Computed values

pyrochlore holmium stannate; TASK (remark: 4f levels left out); calculated TASK lowest direct band gap minus fundamental band gap: 0.00 eV
Pb3Ga3SbSi2O14 (P321); G0W0@r²SCAN, with spin-orbit coupling where it matters, averaged at 300 K, over all directions; ⟨mh*⟩ (G₀W₀): 1.65 mₑ
monoclinic ZnGa2TeSe3 (P2/m, No. 10); r²SCAN+rVV10; calculated bandgap: 0.89 eV
orthorhombic SrGa2Te4 (Cccm, No. 66); HSE06, with r²SCAN's spin-orbit correction; calculated photodiode Eg: 0.89 eV
Y4Pd3Ga16 (P4/mmm); r²SCAN, for the best-conducting or the mean polarisation (remark: above a zero of ε1 at 0.73 eV that is too damped to count); ħω_p of the lowest plasmon (most conductive polarisation or polarisation average): 14.18 eV
tetragonal Ta5W4 (I4/mmm, No. 139), spin-orbit: if heavy; Eliashberg theory (on r²SCAN's linear response, with PBEsol's spin-orbit correction); Tc from the isotropic Eliashberg equations using r2SCAN with any SOC correction applied: 0.9 K; anisotropic Eliashberg Tc (r2SCAN, with any spin-orbit correction): 1.1 K; electron-phonon mass enhancement parameter λ: 0.493; logarithmically averaged phonon energy ħω_log: 14.4 meV; r2SCAN electronic specific heat coefficient γ, including any spin-orbit correction: 27.42 mJ/(mol K²); clean-limit London penetration depth (r2SCAN, with any spin-orbit correction): 36 nm
HfNbInC (P-6m2), spin-orbit: if heavy; the Boltzmann equation for a metal (r²SCAN, scaled by Ziman's formula, with PBEsol's spin-orbit correction); r2SCAN Ziman electron-phonon resistivity at 77 K, SOC-corrected where applicable: 5.17 uOhm cm
cubic spinel zinc indate; r²SCANh; net spin moment: 0.00 μB/atom
fingerite (Cu11V6O26); r²SCAN+U, with PBEsol+U's ε∞; wavenumber of the highest vibrational mode at the Brillouin zone center with TO–LO splitting: 995 cm⁻¹; refractive index for light polarised along the slowest principal axis: 2.48
tetragonal Ba5SiI4 (I4/m, No. 87); r²SCAN, from the Fermi surface; ⟨ωp⟩: 2.75 eV
hexagonal SrZnOSe (P63mc, No. 186), temperature: 300; Boltzmann equation in PET-MAD, on a structure that the potential relaxed and DFT didn't; MLIP-BTE fraction of phonon thermal conductivity arising from intermode tunneling at room temperature: 1.42 %; fraction of the scattering of heat-carrying phonons arising from four-phonon (4ph) processes at room temperature in a Boltzmann transport calculation with a machine learning interatomic potential (MLIP): 9.2 %; phonon mean free path at which the normalized cumulative κL reaches 0.5 (BTE with an MLFF, T = 300 K): 19.5 nm; a-axis lattice thermal conductivity at room temperature (BTE, machine-learned potential): 5.95 W/m·K; κL along b at room temperature (BTE, MLIP): 5.95 W/m·K; c-axis phonon thermal conductivity κph at room temperature (Boltzmann transport equation, MLFF): 3.54 W/m·K
monoclinic Ag2GeS3(100) slab (P21/c, No. 14); r2SCAN; surface energy per unit area: 0.28 J m-2
monoclinic IrVO5 (C2/c, No. 15), gap: HSE06, wavelength: 339, period: 137, width: 41, height: 205; r²SCAN+U, with independent particles; index of refraction of the film at 339 nm: 2.15; film k at 339 nm: 1.32
cubic Ba4SrBi3O12(310) slab (Im-3m, No. 229); r2SCAN; surface energy per unit area: 0.74 J m-2
SrCa4O5 (C2/m); r²SCAN0 (remark: without LO-TO splitting); highest Γ-point phonon frequency: 493 cm⁻¹
Cd2ZnTe2Se (Cmc21); r²SCAN+rVV10, harmonic; softest optical mode frequency at the Γ point (r2SCAN, negative for an unstable mode): 32 cm⁻¹; r2SCAN maximum zone-center phonon frequency without the nonanalytic correction: 211 cm⁻¹; lowest wavenumber of the cell-doubling phonons calculated with r2SCAN (negative if imaginary): 27 cm⁻¹; softest unstable phonon frequency calculated with the r2SCAN functional (negative, or 0 if there is none): 0 cm⁻¹; maximum phonon energy ħω_max (r²SCAN): 223 cm⁻¹; first moment of the normalized r2SCAN phonon density of states: 117 cm⁻¹
cubic Y4PtZn (F-43m, No. 216); r2SCAN; theoretical density: 6.62 g/cm³; energy above the convex hull of competing phases: 26 meV/atom; cohesive energy Ec: 4.55 eV per atom; density of states at the Fermi energy: 0.80 per eV per atom
tetragonal Hf2ZrGe2 (P4/mbm, No. 127); r2SCAN; cell volume per atom: 19.0 Å3/atom
triclinic PbCuAsO4 (P-1, No. 2); AMSET without the carriers' screening of phonons (r²SCAN's bands fitted to HSE06's, with spin-orbit coupling); POP share of the total electron scattering rate at 600 K (pure crystal): 98 %; best-to-worst-axis S²σ ratio at 600 K from AMSET, at the electron concentration that maximizes the best-axis S²σ: 2.1; maximum n-type power factor along the best axis at 600 K (AMSET): 2.9 μW/(cm K²); electron conductivity σn at 600 K (10¹⁹ electrons/cm³, AMSET): 6 S/cm; electron mobility at n = 10¹⁹ cm⁻³ and 600 K (AMSET): 3 cm²/Vs
O3-type NaCrS2 (R-3m); HSE06; calculated minimum direct energy gap: 2.83 eV
tetragonal CdZn4Te5 (I-4, No. 82); r²SCAN+rVV10; formation energy from the elements: -0.53 eV per atom
wolframite-type magnesium tungstate (P2/c, No. 13); MPB, on r²SCAN with the gap of HSE06; minimum pitch between two waveguides at 450 nm: 669 nm
chalcopyrite magnesium silicon arsenide (I-42d, No. 122), temperature: 300, mass of: Mg, mass: 112.4; Boltzmann equation in r²SCAN, with Mg's mass set to 112.4; Tr(κph)/3 at room temperature from the phonon Boltzmann equation at the r2SCAN level, with one atomic species assigned a different mass: 10.40 W/m·K; largest eigenvalue of κ_lat (r2SCAN, phonon BTE, T = 300 K, one element's mass altered): 10.78 W/m·K; lowest directional κL at room temperature (r2SCAN, phonon BTE, mass of one element altered): 9.65 W/m·K; ratio of maximum to minimum directional lattice thermal conductivity at room temperature from the Boltzmann transport equation with r2SCAN and an altered atomic mass for one element: 1.12; mean phonon thermal conductivity of the isotopically pure crystal at room temperature from the Boltzmann transport equation in r2SCAN, with the mass of one element altered: 10.87 W/m·K; r²SCAN BTE mode-averaged phonon linewidth normalized by frequency at room temperature with mass substitution on one element: 0.72 %
Sc6N5 (C2/m); PBEsol; square-wire resistivity ρ (w = 8 nm, T = 300 K): 40.0 uOhm cm